Formula & System & Functional & Remark & Result \\
\hline
amorphous 2:1:3 indium-gallium-zinc oxide & O atom (bonded to 3 Zn; to 4 Zn without the defect; 1.66 Å from the defect) at interstitial H (charge -1; as a hydroxyl; nearest metals Zn at 2.3 Å, Zn at 2.3 Å, Zn at 2.5 Å, Zn at 2.6 Å and Zn at 2.8 Å) & LAK on r²SCAN geometries & such values missed their lab check; a learned potential made the glass; metals trap two of the electrons, and in HSE06 such forms are almost never as stable as charge +1; includes a lasting rearrangement of the glass & quadrupole coupling C_Q of ¹⁷O 3.45 MHz \\
amorphous In-Ga-Zn oxide (In:Ga:Zn = 5:1:3) & O atom (bonded to 2 In and 2 Zn at 2.01 to 2.22 Å), defect-free, quenched sample 6 & DFT (r2SCAN) & such values missed their lab check; a learned potential made the glass & quadrupole coupling C_Q of ¹⁷O 2.47 MHz; field-gradient asymmetry η 0.36 \\
amorphous 1:4:1 indium-gallium-zinc oxide & O atom (bonded to 2 Ga and 1 Zn at 1.82 to 1.98 Å) (the higher in coupling of 2 such), defect-free, quenched sample 3 & DFT (r2SCAN) & such values missed their lab check; a learned potential made the glass & quadrupole coupling C_Q of ¹⁷O 5.46 MHz; field-gradient asymmetry η 0.83 \\
amorphous In2O3 & O atom (bonded to 4 In; 2.75 Å from the defect) at interstitial H (charge -1; as a hydroxyl; nearest metals In at 2.3 Å, In at 2.6 Å, In at 2.7 Å, In at 2.9 Å and In at 3.0 Å) & LAK on r²SCAN geometries & such values missed their lab check; a learned potential made the glass; metals trap two of the electrons, and in HSE06 such forms are almost never as stable as charge +1; includes a lasting rearrangement of the glass & quadrupole coupling C_Q of ¹⁷O -1.86 MHz \\
amorphous gallium-zinc oxide (1:5 Ga:Zn) & O atom (bonded to 1 Ga and 3 Zn at 1.83 to 2.44 Å), defect-free, quenched sample 7 & DFT (r2SCAN) & such values missed their lab check; a learned potential made the glass & quadrupole coupling C_Q of ¹⁷O 3.51 MHz; field-gradient asymmetry η 0.47 \\
amorphous indium-gallium oxide (3:1 In:Ga) & O atom (bonded to 2 In and 1 Ga; 2.66 Å from the defect) at interstitial H (charge +1; as a hydroxyl; nearest metals Ga at 2.2 Å, In at 2.6 Å, In at 2.6 Å, In at 2.7 Å and In at 2.7 Å) & LAK on r²SCAN geometries & such values missed their lab check; a learned potential made the glass & quadrupole coupling C_Q of ¹⁷O 4.18 MHz \\
amorphous indium-zinc oxide (1:2 In:Zn) & O atom (of a hydroxyl; neighbours In at 2.17 Å (which has 5 O), In at 2.33 Å (6 O), In at 2.34 Å (5 O); H at 0.970 Å; 0.97 Å from the defect) at interstitial H (charge +1; as a hydroxyl; nearest metals In at 2.5 Å, In at 2.5 Å, In at 2.6 Å, In at 2.7 Å and In at 3.5 Å) & HSE06 on r²SCAN geometries & such values missed their lab check; a learned potential made the glass; includes a lasting rearrangement of the glass & quadrupole coupling C_Q of ¹⁷O -5.19 MHz; field-gradient asymmetry η 0.29 \\
amorphous In-Ga oxide (In:Ga = 1:2) & O atom (bonded to 3 Ga; 2.78 Å from the defect) at an O vacancy (charge +2; the missing O was bonded to 3 Ga; nearest metals Ga at 2.0 Å, Ga at 2.1 Å, Ga at 2.2 Å, In at 3.2 Å and Ga at 3.7 Å) & DFT (r2SCAN) & such values missed their lab check; a learned potential made the glass; includes a lasting rearrangement of the glass & quadrupole coupling C_Q of ¹⁷O 6.76 MHz; field-gradient asymmetry η 0.05 \\
amorphous indium-zinc oxide (2:1 In:Zn) & O atom (bonded to 2 In and 1 Zn; 3.23 Å from the defect) at interstitial H (charge -1; as H on metal; nearest metals In at 1.8 Å, Zn at 2.2 Å, Zn at 2.5 Å, In at 2.7 Å and In at 3.0 Å) & LAK on r²SCAN geometries & such values missed their lab check; a learned potential made the glass; usually not the lowest form at this charge; includes a lasting rearrangement of the glass & quadrupole coupling C_Q of ¹⁷O 4.61 MHz \\
amorphous gallium-zinc oxide (5:1 Ga:Zn) & O atom (bonded to 3 Ga at 1.85 to 2.02 Å), defect-free, quenched sample 8 & DFT (r2SCAN) & such values missed their lab check; a learned potential made the glass & quadrupole coupling C_Q of ¹⁷O 4.61 MHz; field-gradient asymmetry η 0.51 \\
amorphous In-Ga oxide (In:Ga = 2:1) & O atom (bonded to 3 In and 1 Ga at 2.08 to 2.27 Å), defect-free, quenched sample 6 & HSE06 on r²SCAN geometries & such values missed their lab check; a learned potential made the glass & quadrupole coupling C_Q of ¹⁷O 2.21 MHz \\
amorphous In-Zn oxide (In:Zn = 1:3) & O atom (bonded to 1 In and 3 Zn at 1.90 to 2.44 Å), defect-free, quenched sample 7 & HSE06 on r²SCAN geometries & such values missed their lab check; a learned potential made the glass & quadrupole coupling C_Q of ¹⁷O 3.46 MHz \\
amorphous form of Ga$_{2}$O$_{3}$ & O atom (neighbours Ga at 1.75 Å (which has 3 O), Ga at 1.81 Å (4 O); 2.66 Å from the defect) at an O vacancy (charge +2; the missing O was bonded to 3 Ga; nearest metals Ga at 2.4 Å, Ga at 2.5 Å, Ga at 2.7 Å, Ga at 3.1 Å and Ga at 3.7 Å) & LAK on r²SCAN geometries & such values missed their lab check; a learned potential made the glass; includes a lasting rearrangement of the glass; the sign means little, as η is near 1 & quadrupole coupling C_Q of ¹⁷O 4.61 MHz; field-gradient asymmetry η 0.90 \\
amorphous In-Ga-Zn oxide (In:Ga:Zn = 1:1:4) & O atom (bonded to 1 In, 1 Ga and 1 Zn; to 1 In, 2 Ga and 1 Zn without the defect; 2.70 Å from the defect) at an O vacancy (charge 0; the missing O was bonded to 1 In and 2 Zn; nearest metals Zn at 1.6 Å, Zn at 1.7 Å, In at 1.8 Å, Zn at 2.8 Å and In at 3.0 Å) & LAK on r²SCAN geometries & such values missed their lab check; a learned potential made the glass & quadrupole coupling C_Q of ¹⁷O 3.93 MHz \\
amorphous 1:2:1 indium-gallium-zinc oxide & O atom (bonded to 2 In and 1 Ga; 3.83 Å from the defect) at interstitial H (charge -1; as a hydroxyl; nearest metals Ga at 2.3 Å, Ga at 2.3 Å, Zn at 2.8 Å, Zn at 3.0 Å and In at 3.0 Å) & DFT (r2SCAN) & such values missed their lab check; a learned potential made the glass; metals trap two of the electrons, and in HSE06 such forms are almost never as stable as charge +1; includes a lasting rearrangement of the glass & quadrupole coupling C_Q of ¹⁷O 3.77 MHz; field-gradient asymmetry η 0.39 \\
amorphous 2:3:1 indium-gallium-zinc oxide & O atom (bonded to 1 In, 1 Ga and 1 Zn; to 2 In, 1 Ga and 1 Zn without the defect; 1.90 Å from the defect) at an O vacancy (charge +2; the missing O was bonded to 2 In, 1 Ga and 1 Zn; nearest metals In at 2.0 Å, Zn at 2.0 Å, In at 2.4 Å, Ga at 2.6 Å and Ga at 3.6 Å) & LAK on r²SCAN geometries & such values missed their lab check; a learned potential made the glass & quadrupole coupling C_Q of ¹⁷O 3.78 MHz \\
amorphous 3:1:1 indium-gallium-zinc oxide & O atom (bonded to 3 In; 2.91 Å from the defect) at an O vacancy (charge 0; the missing O was bonded to 4 In; nearest metals In at 1.9 Å, In at 2.3 Å, In at 2.6 Å, In at 2.6 Å and In at 2.8 Å) & LAK on r²SCAN geometries & such values missed their lab check; a learned potential made the glass; it may ionize in a larger cell & quadrupole coupling C_Q of ¹⁷O 5.81 MHz \\
amorphous 1:3:2 indium-gallium-zinc oxide & O atom (bonded to 1 In and 2 Ga; 2.84 Å from the defect) at an O vacancy (charge 0; the missing O was bonded to 1 In and 2 Ga; nearest metals Ga at 1.6 Å, Ga at 1.8 Å, In at 2.5 Å, Ga at 3.0 Å and Zn at 3.2 Å) & DFT (r2SCAN) & such values missed their lab check; a learned potential made the glass & quadrupole coupling C_Q of ¹⁷O 4.51 MHz; field-gradient asymmetry η 0.53 \\
amorphous gallium-zinc oxide (1:1 Ga:Zn) & O atom (bonded to 1 Ga and 3 Zn; 2.94 Å from the defect) at interstitial H (charge -1; as a hydroxyl; nearest metals Ga at 2.5 Å, Ga at 2.6 Å, Zn at 2.6 Å, Zn at 2.9 Å and Zn at 3.4 Å) & HSE06 on r²SCAN geometries & such values missed their lab check; a learned potential made the glass; metals trap two of the electrons; includes a lasting rearrangement of the glass & quadrupole coupling C_Q of ¹⁷O 3.10 MHz \\
amorphous indium-zinc oxide (5:1 In:Zn) & O atom (bonded to 3 In; 3.78 Å from the defect) at an O vacancy (charge +2; the missing O was bonded to 4 In; nearest metals In at 2.4 Å, In at 2.4 Å, In at 2.5 Å, In at 2.6 Å and Zn at 3.7 Å) & HSE06 on r²SCAN geometries & such values missed their lab check; a learned potential made the glass & quadrupole coupling C_Q of ¹⁷O 4.82 MHz \\
amorphous 1:1:2 indium-gallium-zinc oxide & O atom (bonded to 1 Ga and 2 Zn; 3.97 Å from the defect) at interstitial H (charge -1; as a hydroxyl; nearest metals Zn at 2.4 Å, Zn at 2.5 Å, Zn at 2.5 Å, Ga at 2.5 Å and Zn at 2.9 Å) & DFT (r2SCAN) & such values missed their lab check; a learned potential made the glass; it may ionize in a larger cell; metals trap two of the electrons, and in HSE06 such forms are almost never as stable as charge +1; the sign means little, as η is near 1 & quadrupole coupling C_Q of ¹⁷O 3.34 MHz; field-gradient asymmetry η 0.90 \\
amorphous 4:1:1 indium-gallium-zinc oxide & O atom (bonded to 1 In and 3 Zn; 2.94 Å from the defect) at an O vacancy (charge +2; the missing O was bonded to 2 In and 1 Zn; nearest metals In at 2.3 Å, Zn at 2.4 Å, In at 2.6 Å, Zn at 2.9 Å and In at 3.1 Å) & DFT (r2SCAN) & such values missed their lab check; a learned potential made the glass & quadrupole coupling C_Q of ¹⁷O -0.90 MHz; field-gradient asymmetry η 0.71 \\
amorphous In-Ga oxide (In:Ga = 1:5) & O atom (bonded to 3 Ga at 1.85 to 1.93 Å) (the higher in coupling of 2 such), defect-free, quenched sample 3 & DFT (r2SCAN) & such values missed their lab check; a learned potential made the glass & quadrupole coupling C_Q of ¹⁷O 6.71 MHz; field-gradient asymmetry η 0.13 \\
amorphous gallium-zinc oxide (2:1 Ga:Zn) & O atom (bonded to 2 Ga and 1 Zn at 1.80 to 2.01 Å), defect-free, quenched sample 3 & HSE06 on r²SCAN geometries & such values missed their lab check; a learned potential made the glass & quadrupole coupling C_Q of ¹⁷O 4.76 MHz \\
amorphous In-Ga-Zn oxide (In:Ga:Zn = 2:1:1) & O atom (neighbours Zn at 1.83 Å (which has 3 O), Zn at 1.95 Å (5 O), Zn at 1.97 Å (4 O); 2.78 Å from the defect) at interstitial H (charge -1; as H on metal; nearest metals In at 1.8 Å, In at 2.7 Å, Zn at 2.8 Å, Zn at 2.9 Å and Zn at 3.5 Å) & HSE06 on r²SCAN geometries & such values missed their lab check; a learned potential made the glass; usually not the lowest form at this charge & quadrupole coupling C_Q of ¹⁷O -4.08 MHz; field-gradient asymmetry η 0.75 \\
amorphous InGaZnO4 & O atom (bonded to 3 In and 1 Zn; 2.70 Å from the defect) at an O vacancy holding one H (charge -1; as H on metal; the missing O was bonded to 2 Ga and 1 Zn; nearest metals Ga at 1.5 Å, Ga at 1.5 Å, Zn at 2.0 Å, Zn at 3.8 Å and In at 3.8 Å) & HSE06 on r²SCAN geometries & such values missed their lab check; a learned potential made the glass; metals trap two of the electrons, and in HSE06 such forms are almost never as stable as charge +1 & quadrupole coupling C_Q of ¹⁷O -2.49 MHz \\
amorphous 1:3:6 indium-gallium-zinc oxide & O atom (bonded to 1 Ga and 3 Zn at 1.88 to 2.09 Å), defect-free, quenched sample 5 & HSE06 on r²SCAN geometries & such values missed their lab check; a learned potential made the glass & quadrupole coupling C_Q of ¹⁷O 2.95 MHz \\
amorphous 3:2:1 indium-gallium-zinc oxide & O atom (bonded to 2 In and 1 Ga; to 3 In and 1 Ga without the defect; 3.22 Å from the defect) at an O vacancy (charge +2; the missing O was bonded to 2 In and 1 Ga; nearest metals Ga at 2.3 Å, In at 2.5 Å, In at 2.6 Å, Zn at 2.9 Å and In at 3.1 Å) & HSE06 on r²SCAN geometries & such values missed their lab check; a learned potential made the glass & quadrupole coupling C_Q of ¹⁷O 4.78 MHz \\
amorphous 5:1:6 indium-gallium-zinc oxide & O atom (bonded to 2 In and 1 Zn; 3.71 Å from the defect) at interstitial H (charge +1; as a hydroxyl; nearest metals Zn at 2.4 Å, Zn at 2.4 Å, In at 2.6 Å, Ga at 2.7 Å and In at 2.9 Å) & DFT (r2SCAN) & such values missed their lab check; a learned potential made the glass & quadrupole coupling C_Q of ¹⁷O 3.64 MHz; field-gradient asymmetry η 0.72 \\
amorphous 2:1:2 indium-gallium-zinc oxide & O atom (bonded to 2 In, 1 Ga and 1 Zn; 2.77 Å from the defect) at an O vacancy with one H 2.9 Å away (charge -1; as H on metal; the missing O was bonded to 2 Ga and 1 Zn; the metals nearest to the vacant site are In at 2.1 Å, In at 2.1 Å, Zn at 2.2 Å, Zn at 3.3 Å and Ga at 3.4 Å) & HSE06 on r²SCAN geometries & such values missed their lab check; a learned potential made the glass; it may ionize in a larger cell; metals trap two of the electrons, and in HSE06 such forms are almost never as stable as charge +1; includes a lasting rearrangement of the glass & quadrupole coupling C_Q of ¹⁷O -2.90 MHz \\